MgZn4CdHg4Se4Te6 (P1, #1)
functional: r2SCAN
mean electron effective mass: 0.06 electron masses

SrHBr2 (Pm)
functional: r2SCAN
mean electron effective mass: 0.59 electron masses

CsRbV2N4 (F-43m)
functional: rMS-RPBEl
mean electron effective mass: 0.25 electron masses

diindium pentatelluride (Cmc21, #36)
functional: rev-vdW-DF2
mean electron effective mass: 0.23 electron masses

SnZnSe2 (P63mc)
functional: r2SCAN
mean electron effective mass: 0.40 electron masses

Tl4InI5 (Immm)
functional: PBEsol
remark: doubtful
mean electron effective mass: 0.27 electron masses

MgSnSi2O6 (R3)
functional: PBEsol+D3(BJ)
remark: doubtful
mean electron effective mass: 1.48 electron masses

ScBi3Se4TeS (Cm, #8)
functional: r2SCAN+rVV10
mean electron effective mass: 0.29 electron masses

GaAl4P2Sb3 (Cm, #8)
functional: r2SCAN
mean electron effective mass: 0.34 electron masses

Ba2Sr3CaO6 (C2, #5)
functional: PBEsol
remark: doubtful
mean electron effective mass: 0.51 electron masses

Ba4N2BrI (C2/m, #12)
functional: r2SCAN
remark: doubtful
mean electron effective mass: 0.57 electron masses

In2Se5 (C2/m, #12)
functional: r2SCAN+D3(BJ)
mean electron effective mass: 0.22 electron masses

Rb2TlBr3 (Immm, #71)
functional: TM
remark: doubtful
mean electron effective mass: 1.08 electron masses

Mo2SSe2Te (Cm, #8), atomically thin sheet, layer count 2
functional: r2SCAN+D3(BJ)
mean electron effective mass: 0.57 electron masses

PtSnSe (Pca21, #29)
functional: PBEsol
remark: doubtful: the gap is so narrow that the bands may be inverted
mean electron effective mass: 0.15 electron masses

Ca2MgHg3O6 (C2/m)
functional: r2SCAN
mean electron effective mass: 0.55 electron masses

TiSnPtSe6 (P312)
functional: r2SCAN
remark: doubtful
mean electron effective mass: 1.12 electron masses

Zn3Cd3S4Se2 (P1, #1)
functional: PBEsol
mean electron effective mass: 0.11 electron masses

CaTlI3 (P21/m), sheet, 1 layer
functional: HSE06
mean electron effective mass: 1.30 electron masses

AuGaTe2 (Ibam, #72), atomically thin sheet, thickness 1 layer
functional: r2SCAN+D3(BJ)
mean electron effective mass: 0.23 electron masses

Li4Sr4BiSb3 (I4mm, #107)
functional: HSE12
remark: doubtful
mean electron effective mass: 0.22 electron masses

FrRbK2Br2Cl2 (P2/m, #10)
functional: M06-SX
mean electron effective mass: 0.39 electron masses

HgGaTeI (P3m1, #156), atomically thin sheet, layer count 3
functional: HSEsol
mean electron effective mass: 0.13 electron masses

Cs4H3Br (Pmmm)
functional: PBEsol
remark: doubtful
mean electron effective mass: 0.61 electron masses

SrCaAg4Ge2S8 (P222, #16)
functional: PBEsol
remark: doubtful: the gap is so narrow that the bands may be inverted
mean electron effective mass: 0.24 electron masses

NaAgGaBO4 (I-4, #82)
functional: TASK
mean electron effective mass: 0.41 electron masses

Mo4S2TeSe5 (Pm, #6)
functional: LDA
remark: doubtful
mean electron effective mass: 0.63 electron masses

WMoSSe3 (Pm, #6), atomically thin sheet, layer count 2
functional: rev-vdW-DF2
remark: doubtful
mean electron effective mass: 0.65 electron masses

Rh4As4TeSe3 (R3, #146)
functional: PBEsol
mean electron effective mass: 0.45 electron masses

Sr3MgC8 (Cm, #8)
functional: BEEF-vdW
mean electron effective mass: 0.64 electron masses

Y2ScN3 (P-3m1, #164)
functional: r2SCAN
mean electron effective mass: 0.22 electron masses

ScOBr (Pmmn), sheet, 2 layers
functional: rVV10
mean electron effective mass: 1.13 electron masses